Computed values

Al2 P4 Sn1 Zn1 [I-42m, #121]; DFT-r2SCAN; enthalpy of formation: -0.51 eV/atom